Q: What does RPBE ΔSCF on r2SCAN+rVV10 geometries give for an I atom (in HfI3; bonded to Hf, and to Si of the surface; one of 2 alike) of reacted HfI4 (split into HfI3 (on Co and Si) and I (on Co and Si)) on clean Si-Co-Si trilayer-terminated CoSi$_{2}$(111) (coverage 0.91 per nm²) (remark: not checked against measurements; other products may be lower)?
A: The I 3d5/2 binding energy shift relative to I bonded to Hf in gas-phase HfI$_{4}$ (work function of the adsorbate-free surface added) is -1.87 eV.

Task: estimate the ωB97M-V/SMD//B3LYP-D4 result for the second transition state in the aqueous cleavage of the Ga-O bond of Ga(OH)2(H2O)-OGa(OH)2(H2O) (a cluster model of Ga2O3) by H2SO4 (3 further explicit waters, etchant at 1 mol/L, its parts already together, a path on which the metal first binds the new group; at this point: Ga-O breaks and H transfer).
Answer: WBI of the Ga–O bond to the leaving group 0.06, IAO-derived charge of the gallium center 1.33 e and IAO atomic charge on the departing O atom -0.91 e

Q: What does hybrid DFT (HSE06) give for Se incorporated on the O sublattice (Se$_\text{O}$) in rhombohedral barium metatitanate (remark: the host's gap is unsure)?
A: The transition level ε(4+/2+) measured from the VBM is 1.38 eV, the transition level ε(4+/2+) measured down from the CBM is 2.78 eV, the transition level ε(2+/0) measured from the VBM is 1.73 eV and the transition level ε(2+/0) measured down from the CBM is 2.43 eV.

Task: estimate the LC-ωPBE-D3(BJ)/SMD//B3LYP-D4 result for H$_{3}$PO$_{4}$(aq) + Ge(OH)(OGeH$_{3}$)$_{3}$(aq) → P(O)(OH)$_{2}$(OGe(OH)(OGeH$_{3}$)$_{2}$)(aq) + GeH$_{3}$(OH)(aq) (undissociated molecules at 1 mol/L in pure water, no explicit solvent) (remark: checked against only a few measurements).
Answer: Δ$_{r}$G(25 °C) -5.3 kJ mol⁻¹